Calculated properties

Compound & Symmetry & Method & Average volume per atom [A^3/atom] \\
\hline
AgMg$_8$Hg$_7$Te$_{16}$ & P$\bar{4}$, tetragonal & DFT-r2SCAN & 34.4 \\